We ran HSE12 on C22F14 [P21/c] (-2% biaxial strain in the (010) plane) and found that its electron band mass is 2.70 m₀. When Ca2HfTiO6 [P4/mcc, #124] is calculated with DFT-r2SCAN (remark: doubtful), the electron band mass is 1.19 m₀. We ran DFT-HSE06 on Li6PO5Br [F-43m] (+0.5% biaxial strain in the (001) plane) and found that its electron band mass is 0.54 m₀. We ran DFT-r2SCAN on MnGaNO [Pca21, #29] (remark: not the ground state) and found that its electron band mass is 0.18 m₀. When alpha-boron [R-3m, #166] is calculated with DFT-r2SCAN, the electron band mass is 0.64 m₀. When B (β-rhombohedral, R-3m) is measured, the electron mass is 4.5 m_e. We ran DFT-HSE06 on Li2SnGeS4 [Cm, #8] (-1.5% biaxial (100) strain at constant perpendicular cell length) and found that its electron band mass is 0.44 m₀. When Sr4PBiS [I4mm, #107] (at 2 gigapascals) is calculated with DFT-PBEsol, the electron band mass is 0.10 m₀. When C6H16O4P2 [P-1, #2] (at 2 gigapascals) is calculated with r2SCAN+D3(BJ), the electron band mass is 0.98 m₀.